Within r2SCAN, a Ga atom (bonded to 4 O; 2.61 Å from the defect) at interstitial H (charge +1; as a hydroxyl; nearest metals Zn at 2.3 Å, In at 2.5 Å, Zn at 2.6 Å, Ga at 2.6 Å and Zn at 2.8 Å) in a-InGaZnO₄ (remark: not checked against measurements; a learned potential made the glass; without the cell's charged background, about 0.2 eV higher per unit of positive charge; with the core hole its sign may differ) is found to have an initial-state ΔBE(Ga 1s) vs. the Ga mean in the defect-free film of 0.17 eV and a Ga 1s BE shift (initial state only, same atom, defective minus pristine) of 0.00 eV. A Ga atom (with a share of the trapped electrons; neighbours O at 1.86, 1.88 and 1.89 Å; nearest metal Ga at 2.45 Å; 1.58 Å from the defect) at an O vacancy (charge 0; the missing O was bonded to 1 In and 2 Ga; nearest metals Ga at 1.4 Å, Ga at 1.6 Å, In at 2.6 Å, In at 3.8 Å and In at 3.9 Å) in amorphous In-Ga-O with In:Ga = 1:1 was studied in r2SCAN (remark: not checked against measurements; a learned potential made the glass; with the core hole its sign may differ), where its initial-state ΔBE(Ga 1s) vs. the Ga mean in the defect-free film equals -0.02 eV and its Ga 1s BE shift (initial state only, same atom, defective minus pristine) equals 0.37 eV. Within r2SCAN, a Ga atom (bonded to 5 O; 3.03 Å from the defect) at interstitial H (charge +1; as a hydroxyl; nearest metals In at 2.4 Å, Ga at 2.5 Å, Ga at 2.6 Å, Ga at 2.8 Å and Ga at 3.0 Å) in a-InGaZnO (In:Ga:Zn = 1:4:1) (remark: not checked against measurements; a learned potential made the glass; without the cell's charged background, about 0.2 eV higher per unit of positive charge; with the core hole its sign may differ) is found to have an initial-state ΔBE(Ga 1s) vs. the Ga mean in the defect-free film of -0.21 eV and a Ga 1s BE shift (initial state only, same atom, defective minus pristine) of 0.13 eV. A Ga atom (bonded to 5 O; 3.21 Å from the defect) at an O vacancy (charge +2; the missing O was bonded to 4 Ga; nearest metals Ga at 1.9 Å, Ga at 2.1 Å, Ga at 2.4 Å, Ga at 2.6 Å and Ga at 3.1 Å) in a-Ga₂O₃ was studied in r2SCAN (remark: not checked against measurements; a learned potential made the glass; without the cell's charged background, about 0.2 eV higher per unit of positive charge; with the core hole its sign may differ), where its initial-state ΔBE(Ga 1s) vs. the Ga mean in the defect-free film equals 0.22 eV and its Ga 1s BE shift (initial state only, same atom, defective minus pristine) equals 0.21 eV. A Ga atom (with a share of the trapped electrons; neighbours O at 1.90, 1.91 and 1.95 Å; nearest metal Zn at 2.36 Å; 3.81 Å from the defect) at an O vacancy holding one H (charge -1; as H on metal; the missing O was bonded to 2 In, 1 Ga and 1 Zn; nearest metals Ga at 1.8 Å, In at 1.9 Å, Zn at 2.6 Å, In at 3.0 Å and Ga at 3.6 Å) in a-InGaZnO (In:Ga:Zn = 1:3:2) was studied in r2SCAN (remark: not checked against measurements; a learned potential made the glass; it may ionize in a larger cell; metals trap two of the electrons, and in HSE06 such forms are almost never as stable as charge +1; without the cell's charged background, about 0.2 eV higher per unit of positive charge; with the core hole its sign may differ), where its initial-state ΔBE(Ga 1s) vs. the Ga mean in the defect-free film equals -0.69 eV and its Ga 1s BE shift (initial state only, same atom, defective minus pristine) equals -0.60 eV. Within r2SCAN, a Ga atom (bonded to 6 O; 3.73 Å from the defect) at an O vacancy holding one H (charge +1; as H on metal; the missing O was bonded to 1 In, 1 Ga and 2 Zn; nearest metals Zn at 1.9 Å, Zn at 1.9 Å, In at 2.3 Å, Ga at 2.9 Å and Ga at 3.6 Å) in a-InGaZnO (In:Ga:Zn = 1:1:2) (remark: not checked against measurements; a learned potential made the glass; without the cell's charged background, about 0.2 eV higher per unit of positive charge; with the core hole its sign may differ) is found to have an initial-state ΔBE(Ga 1s) vs. the Ga mean in the defect-free film of -0.58 eV and a Ga 1s BE shift (initial state only, same atom, defective minus pristine) of 0.17 eV. A Ga atom (bonded to 4 O; 3.52 Å from the defect) at interstitial H (charge -1; as H on metal; nearest metals Ga at 1.5 Å, Zn at 2.2 Å, Zn at 2.3 Å, Zn at 2.9 Å and Zn at 3.4 Å) in amorphous Ga-Zn-O with Ga:Zn = 1:2 was studied in r2SCAN (remark: not checked against measurements; a learned potential made the glass; usually not the lowest form at this charge; without the cell's charged background, about 0.2 eV higher per unit of positive charge; with the core hole its sign may differ), where its initial-state ΔBE(Ga 1s) vs. the Ga mean in the defect-free film equals 0.37 eV and its Ga 1s BE shift (initial state only, same atom, defective minus pristine) equals 0.14 eV. Within r2SCAN, a Ga atom (with a share of the trapped electrons; neighbours O at 1.88, 1.96 and 2.00 Å; nearest metal In at 2.77 Å; 4.32 Å from the defect) at an O vacancy holding one H (charge -1; as H on metal; the missing O was bonded to 1 In and 2 Zn; nearest metals Zn at 1.9 Å, Zn at 1.9 Å, In at 2.5 Å, Zn at 3.0 Å and Ga at 3.1 Å) in amorphous In-Ga-Zn oxide (In:Ga:Zn = 1:1:4) (remark: not checked against measurements; a learned potential made the glass; metals trap two of the electrons, and in HSE06 such forms are almost never as stable as charge +1; includes a lasting rearrangement of the glass; without the cell's charged background, about 0.2 eV higher per unit of positive charge; with the core hole its sign may differ) is found to have an initial-state ΔBE(Ga 1s) vs. the Ga mean in the defect-free film of 0.68 eV and a Ga 1s BE shift (initial state only, same atom, defective minus pristine) of -0.09 eV. A Ga atom (bonded to 4 O; 3.78 Å from the defect) at interstitial H (charge +1; as a hydroxyl; nearest metals In at 2.6 Å, In at 2.7 Å, In at 2.7 Å, Zn at 2.9 Å and Ga at 3.0 Å) in a-InGaZnO (In:Ga:Zn = 3:1:2) was studied in r2SCAN (remark: not checked against measurements; a learned potential made the glass; the structure isn't a minimum in HSE06; without the cell's charged background, about 0.2 eV higher per unit of positive charge; with the core hole its sign may differ), where its initial-state ΔBE(Ga 1s) vs. the Ga mean in the defect-free film equals 0.25 eV and its Ga 1s BE shift (initial state only, same atom, defective minus pristine) equals -0.03 eV. Within r2SCAN, a Ga atom (bonded to 5 O; 3.75 Å from the defect) at an O vacancy (charge +2; the missing O was bonded to 3 In and 1 Zn; nearest metals In at 2.4 Å, In at 2.5 Å, Zn at 2.7 Å, In at 2.9 Å and Zn at 3.1 Å) in a-InGaZnO (In:Ga:Zn = 5:1:6) (remark: not checked against measurements; a learned potential made the glass; without the cell's charged background, about 0.2 eV higher per unit of positive charge; with the core hole its sign may differ) is found to have an initial-state ΔBE(Ga 1s) vs. the Ga mean in the defect-free film of 0.18 eV and a Ga 1s BE shift (initial state only, same atom, defective minus pristine) of 0.13 eV.